First-principles data

[PBEsol+D3] ordered Zn0.5Cd0.5In2S4 [F-43m]: E_mix (ref. ZnIn2S4 and CdIn2S4, both Fd-3m) = 6.423 meV per atom